Q: What does DFT (r2SCAN) give for a (1 0 0) slab of tetragonal Al3Ir [P42/mnm] (13.1 Å film)?
A: The average nearest-neighbor distance ⟨dNN⟩ is 2.446 Å, the film thickness measured between the outermost atomic centers is 11.55 Å and the shortest interatomic contact is 2.379 Å.

Q: What does DFT (r2SCAN) give for a (1 1 0) slab of tetragonal Al4Cu3Mn [P4/mmm] (8.2 Å film)?
A: The average nearest-neighbor distance ⟨dNN⟩ is 2.546 Å, the film thickness measured between the outermost atomic centers is 6.440 Å and the shortest interatomic contact is 2.510 Å.

Task: estimate the DFT (PBEsol) result for a (10-10) slab of hexagonal CrHf2B6 [P6/mmm] (4.6 Å film).
Answer: average nearest-neighbor distance ⟨dNN⟩ 1.918 Å, film thickness measured between the outermost atomic centers 3.136 Å and shortest interatomic contact 1.635 Å

Q: What does HSE06+D3 give for a two-dimensional crystal of trigonal PtLi2Br6 [P-31m] (3 layers)?
A: The average nearest-neighbor distance ⟨dNN⟩ is 2.518 Å, the vertical distance between the top and bottom atoms is 15.66 Å and the avg. interlayer spacing is 6.389 Å.

Task: estimate the DFT (r2SCAN) result for a (11-20) slab of trigonal ordered Hf1.5Zr0.5BiAs [P3m1] (5.9 Å film).
Answer: average nearest-neighbor distance ⟨dNN⟩ 2.641 Å, film thickness measured between the outermost atomic centers 4.720 Å and shortest interatomic contact 2.514 Å

Task: estimate the DFT (PBEsol) result for the (100) surface of HfCrN [P4/nmm] (4.6 Å film) (remark: doubtful).
Answer: average nearest-neighbor distance ⟨dNN⟩ 2.031 Å, film thickness measured between the outermost atomic centers 3.097 Å and shortest interatomic contact 1.967 Å

Task: estimate the DFT (r2SCAN) result for the (11-20) surface of ZnReF6 [R-3] (10.3 Å film).
Answer: average nearest-neighbor distance ⟨dNN⟩ 1.936 Å, film thickness measured between the outermost atomic centers 9.451 Å and shortest interatomic contact 1.896 Å

Task: estimate the DFT (r2SCAN) result for a (11-20) slab of trigonal ordered Ba0.5Sr0.5ZnSn [P-3m1] (6.9 Å film).
Answer: average nearest-neighbor distance ⟨dNN⟩ 2.892 Å, film thickness measured between the outermost atomic centers 5.029 Å and shortest interatomic contact 2.588 Å

Q: What does DFT (r2SCAN) give for a (11-20) slab of hexagonal ordered SrZnGe0.5Sn0.5 [P-6m2] (4.5 Å film)?
A: The average nearest-neighbor distance ⟨dNN⟩ is 2.692 Å, the film thickness measured between the outermost atomic centers is 2.650 Å and the shortest interatomic contact is 2.377 Å.

Task: estimate the DFT (PBEsol) result for a (010) film of Ca2PdAu (about 9 Å thick (on the ordered crystal's own axes), with Pt for the outermost Au).
Answer: average nearest-neighbor distance ⟨dNN⟩ 2.817 Å, vertical distance between the top and bottom atoms 6.603 Å and shortest interatomic distance between a substituted site and the remainder of the film 2.736 Å

Q: What does DFT (r2SCAN) give for a (1 0 1) slab of tetragonal Ni4Pt4Co5 [I4/m] (10.2 Å film)?
A: The average nearest-neighbor distance ⟨dNN⟩ is 2.458 Å, the film thickness measured between the outermost atomic centers is 9.671 Å and the shortest interatomic contact is 2.411 Å.

Task: estimate the DFT (r2SCAN) result for a (1 0 0) slab of orthorhombic InY3S [Cmcm] (7.8 Å film).
Answer: average nearest-neighbor distance ⟨dNN⟩ 2.754 Å, film thickness measured between the outermost atomic centers 6.191 Å and shortest interatomic contact 2.644 Å